Calculated properties

When neutral V(Ge) in phenacite-type germanium nitride (42-atom simulation cell, Ge-rich chemical potentials) is calculated with r2SCAN meta-GGA (remark: doubtful: it includes the strain energy of another functional's geometry), the E_f is 9.07 eV.
When neutral Cu(Al) in Al₂Cu in #164 (27-atom simulation cell, Cu-rich chemical potentials) is calculated with DFT (PBE), the E_f is -0.06 eV.
When a neutral Al-on-Sb antisite in AlSb in F-43m (32-atom cell, Al-rich) is calculated with vdW-DF (remark: doubtful: it includes the strain energy of another functional's geometry), the E_f is 1.29 eV.
When neutral V(Ge) (next to 1 Ge and 3 Sn) in SnGe₃ in #156 (36-atom simulation cell, Ge-rich chemical potentials) is calculated with DFT-LDA, the E_f is 1.04 eV.
When neutral V(C) (next to 6 Ta) in HfTaAlC in #164 (32-atom supercell, elemental reference states) is calculated with DFT (PBE), the E_f is 2.92 eV.
When neutral Sn(In) (site 2 of 3) in Au₂In₃Sn in #160 (24-atom supercell, elemental reference states) is calculated with DFT (PBEsol), the E_f is 0.16 eV.
When neutral V(O) (site 2 of 4) in Mg₂CdZnO₄ in #25 (32-atom supercell, elemental reference states) is calculated with r2SCAN meta-GGA, the E_f is 5.48 eV.
We ran PET-OMAD-S (machine-learned potential) on neutral V(N) in Ti₂NO in #166 (28-atom supercell, elemental reference states) and found that its E_f is 3.29 eV.